Computed values

the aqueous cleavage of the Si-N bond of Si(OH)3-NH2 (a cluster model of silicon nitride) by water (helped by F⁻), 3 further explicit waters, etchant at 1 mol/L, associative path by LC-ωPBE-D3(BJ)/SMD//B3LYP-D4 (remark: this method missed its lab check) => Gibbs free energy of association of the separated reactants into the reactant complex at 25 °C 14.2 kJ/mol, G_rel of the 1st TS (forming Si–O bond, 25 °C, zero at separated reactants) 53.4 kJ/mol, Gibbs free energy change for forming the intermediate adduct from the separated reactants at 25 °C 48.1 kJ/mol, Gibbs free energy of TS2 (Si–N bond cleavage with H transfer) relative to the separated reactants at 25 °C 62.9 kJ/mol, relative free energy of the product complex (PC) at 25 °C, with the sum of the isolated reactants set to zero -31.3 kJ/mol
breaking of the Si-C bond in a cluster model of SiC or SiCO, Si(OH)F2-CH2SiH3, by H2O in the aqueous phase, model with 3 extra explicit waters, reacting associatively in pure water by ωB97M-V/C-PCM//B3LYP-D4 (remark: this method missed its lab check) => Gibbs free energy of association of the separated reactants into the reactant complex at 25 °C 17.8 kJ/mol, Gibbs free energy change for forming the intermediate adduct from the separated reactants at 25 °C 35.0 kJ/mol, TS2 free energy relative to the reactants at infinite separation (Si-C breaking, transfer of 2 H, T = 25 °C) 168.0 kJ/mol, relative free energy of the product complex (PC) at 25 °C, with the sum of the isolated reactants set to zero -63.1 kJ/mol
wet-etch step in which HF in water breaks the Ge-O bond of the SiGe cluster model GeH2(SiH3)-OH, 3 extra explicit H2O, [etchant] = 1 M, associative pathway by ωB97M-V/SMD//B3LYP-D4 (remark: this method missed its lab check) => Gibbs free energy of association of the separated reactants into the reactant complex at 25 °C 18.3 kJ/mol, first transition-state Gibbs energy referenced to infinitely separated reactants (germanium–fluorine bond formation and 4 hydrogen transfers, 25 °C) 63.8 kJ/mol, Gibbs free energy change for forming the intermediate adduct from the separated reactants at 25 °C 6.8 kJ/mol, relative free energy of the product complex (PC) at 25 °C, with the sum of the isolated reactants set to zero 6.5 kJ/mol
cleavage of the Si–C bond in Si(OH)3-CH2SiH3 (model cluster for SiC or SiCO) by aqueous OH⁻, 4 extra explicit H2O, [etchant] = 1 M, associative pathway by LC-ωPBE-D3(BJ)/SMD//B3LYP-D4 (remark: this method missed its lab check) => Gibbs free energy of association of the separated reactants into the reactant complex at 25 °C -9.3 kJ/mol, ΔG‡(TS1) vs. separated reactants (Si–O formation + H transfer, 25 °C) 56.0 kJ/mol, Gibbs free energy change for forming the intermediate adduct from the separated reactants at 25 °C 33.9 kJ/mol, Gibbs free energy change ΔG on going from the separated reactants to the second TS (Si–C scission and hydrogen transfer) at 25 °C 109.0 kJ/mol, relative free energy of the product complex (PC) at 25 °C, with the sum of the isolated reactants set to zero -77.2 kJ/mol
breaking of the Si-O bond in a cluster model of SiO2, SiF3-OSiF3, on reaction with HF2⁻ in the aqueous phase, 3 extra explicit H2O, [etchant] = 1 M, associative pathway by ωB97M-V/C-PCM//B3LYP-D4 (remark: this method missed its lab check) => Gibbs free energy of association of the separated reactants into the reactant complex at 25 °C 17.0 kJ/mol, ΔG(INT1, adduct) at 25 °C relative to separated reactants -21.6 kJ/mol, Gibbs free energy of TS2 (Si–F bond formation and 4 H transfers) relative to the separated reactants at 25 °C 2.6 kJ/mol, relative Gibbs energy of the adduct INT2 (25 °C, separated reactants as zero) -47.0 kJ/mol, TS3 free energy vs. free reactants (Si-O bond rupture, 25 °C) -26.4 kJ/mol, Gibbs free energy change for forming the third intermediate (adduct) from the isolated reactants at 25 °C -38.1 kJ/mol
HF-facilitated water attack on cluster-modeled SiO2 (Si(OSiH3)2(OH)-OSiH3) with Si-O bond rupture in an aqueous medium, 3 extra explicit H2O, [etchant] = 1 M, associative pathway by ωB97M-V/SMD//B3LYP-D4 (remark: this method missed its lab check) => Gibbs free energy of association of the separated reactants into the reactant complex at 25 °C 28.0 kJ/mol, G_rel of the 1st TS (forming Si–O bond, 25 °C, zero at separated reactants) 61.3 kJ/mol, Gibbs free energy change for forming the intermediate adduct from the separated reactants at 25 °C 59.9 kJ/mol, Gibbs free energy of TS2 (Si–O bond cleavage with 2 H transfers) relative to the separated reactants at 25 °C 87.3 kJ/mol, relative free energy of the product complex (PC) at 25 °C, with the sum of the isolated reactants set to zero 43.5 kJ/mol
In(OH)2(H2O)-AsH2 + H2O2 reaction in water (In–As bond oxidation, cluster model of InAs), microsolvated by 3 additional H2O, c(etchant) = 1 mol/L, oxidation in multiple steps by ωB97M-V/C-PCM//B3LYP-D4 (remark: this method missed its lab check; includes the metal's uptake of water; the metal may hold too few waters) => Gibbs free energy of association of the separated reactants into the reactant complex at 25 °C -20.1 kJ/mol, Gibbs energy of the first intermediate relative to the separated reactants (with the bond whole and no new group other than water on the metal after the oxidant has split, 25 °C) -225.7 kJ/mol, Gibbs free energy of TS2 (2 H transfers) relative to the separated reactants at 25 °C -216.8 kJ/mol, Gibbs energy of the second intermediate relative to the separated reactants (with the bond whole and no new group other than water on the metal after the oxidant has split, 25 °C) -256.8 kJ/mol, TS3 free energy vs. free reactants (In-As bond rupture, 25 °C) -234.9 kJ/mol, relative free energy of the product complex (PC) at 25 °C, with the sum of the isolated reactants set to zero -288.2 kJ/mol
reaction of the silicon oxynitride model cluster Si(OSiH3)2(NH2)-OSiH3 with HF in water to break the Si–O bond, 3 extra explicit H2O, [etchant] = 1 M, associative pathway by ωB97M-V/C-PCM//B3LYP-D4 (remark: this method missed its lab check) => Gibbs free energy of association of the separated reactants into the reactant complex at 25 °C 31.1 kJ/mol, G_rel of the 1st TS (forming Si–F bond, 25 °C, zero at separated reactants) 35.9 kJ/mol, ΔG(INT1, adduct) at 25 °C relative to separated reactants -16.7 kJ/mol, free energy of the second transition state (formation of the Si–O bond) relative to the isolated reactants at 25 °C -0.9 kJ/mol, relative Gibbs energy of the adduct INT2 (25 °C, separated reactants as zero) -12.7 kJ/mol, free energy at 25 °C of the third activated complex (3 hydrogen transfers) with the separated reactants taken as zero 22.7 kJ/mol
Ge-Ge bond-breaking step in germanium etching by aqueous F⁻ (cluster model GeH2(OH)-GeH3), 3 extra explicit H2O, [etchant] = 1 M, associative pathway by ωB97M-V/SMD//B3LYP-D4 (remark: this method missed its lab check) => Gibbs free energy of association of the separated reactants into the reactant complex at 25 °C 30.1 kJ/mol, ΔG(INT1, adduct) at 25 °C relative to separated reactants 48.0 kJ/mol, ΔG_TS2 (Ge-Ge breaking, T = 25 °C, relative to the free reactants) 112.5 kJ/mol, G(INT2) − G(separated reactants) at 25 °C (bond broken, new group on the center) 107.3 kJ/mol, G_rel of intermediate 3 (bond cleaved, new substituent on the central atom, 25 °C, zero at isolated reactants) 110.8 kJ/mol, fourth transition-state free energy with respect to infinitely separated reactants (hydrogen transfer, 25 °C) 126.7 kJ/mol
wet-etch step in which HF in water breaks the In-Sb bond of the InSb cluster model InCl2(H2O)-SbH2, 1 M etchant, 3 more waters treated explicitly, bond from the metal to the incoming group forms first by r2SCAN-D4/SMD//B3LYP-D4 (remark: this method missed its lab check; includes the metal's uptake of water; the metal may hold too few waters) => Gibbs free energy of association of the separated reactants into the reactant complex at 25 °C 7.0 kJ/mol, G_rel of the 1st TS (forming In–F bond, 25 °C, zero at separated reactants) 24.8 kJ/mol, relative free energy ΔG of IM1 at 25 °C (bond still intact, new ligand other than water at the metal centre, separated reactants taken as zero) 7.4 kJ/mol, Gibbs energy ΔG of transition state 2 (transfer of hydrogen) relative to the infinitely separated reactants at 25 °C 92.9 kJ/mol, Gibbs free energy of the second intermediate (bond intact, new non-water ligand on the metal) relative to the separated reactants at 25 °C 47.0 kJ/mol, relative free energy of the product complex (PC) at 25 °C, with the sum of the isolated reactants set to zero 40.1 kJ/mol
aqueous SiH(SiH3)2-H + OH⁻ reaction (Si-H cleavage, Si cluster model), 4 extra explicit H2O, [etchant] = 1 M, associative pathway by DLPNO-CCSD(T)/CBS//B3LYP-D4 plus ωB97M-V/SMD solvation (remark: this method missed its lab check) => Gibbs free energy of association of the separated reactants into the reactant complex at 25 °C 32.5 kJ/mol, G_rel of the 1st TS (forming Si–O bond, 25 °C, zero at separated reactants) 52.2 kJ/mol, ΔG(INT1, adduct) at 25 °C relative to separated reactants 43.9 kJ/mol, ΔG‡(TS2) with respect to the separated reactants for Si–H bond scission at 25 °C 80.6 kJ/mol, G(INT2) − G(separated reactants) at 25 °C (bond broken, new group on the center) 67.5 kJ/mol, relative free energy of the product complex (PC) at 25 °C, with the sum of the isolated reactants set to zero -58.3 kJ/mol
aqueous reaction of water with the SiO2 model cluster Si(OH)3-OSiH3 that breaks the Si–O bond, 1 further explicit water, in pure water, associative path by r2SCAN-D4/SMD//B3LYP-D4 (remark: this method missed its lab check) => Gibbs free energy of association of the separated reactants into the reactant complex at 25 °C 9.6 kJ/mol, G_rel of the 1st TS (forming Si–O bond, 25 °C, zero at separated reactants) 95.4 kJ/mol, Gibbs free energy change for forming the intermediate adduct from the separated reactants at 25 °C 85.8 kJ/mol, Gibbs free energy of TS2 (Si–O bond cleavage with 2 H transfers) relative to the separated reactants at 25 °C 100.1 kJ/mol, relative free energy of the product complex (PC) at 25 °C, with the sum of the isolated reactants set to zero 24.8 kJ/mol